Within vdW-DF, Sn2ReWS6Se2 [Cm] is found to have a density of states within about 0.4 eV of the Fermi level of 0.313 states/eV per atom.

Within HSE06, LaRhAl4Si2 [P4/mmm] is found to have a density of states within about 0.4 eV of the Fermi level of 0.239 states/eV per atom.